| formula | space group | case | method | computed direct gap E_g,dir [eV] |
|---|---|---|---|---|
| MoSSe | - | atomically thin sheet, under an in-plane biaxial strain of +3% | HSE06@PBE | 1.687 |
| hexagonal ordered GaSe0.5S0.5 | No. 187 | -2.4% [11-20] uniaxial strain, lateral dimensions fixed | HSE06@PBE | 2.032 |